HSE06 predicts that Mg2CaZnO4 in No. 25 (remark: doubtful: it includes the strain energy of another functional's geometry) has an energy of mixing from MgZnO2 and MgCaO2 in the Pmmn structure of 30.67 meV/atom.